Calculated properties

SnZrSi (#15) by r2SCAN → net magnetic moment 0.0 μB/atom
Sr3Ag4Ga4 (Immm) by r2SCAN → net magnetic moment 0.0 μB/atom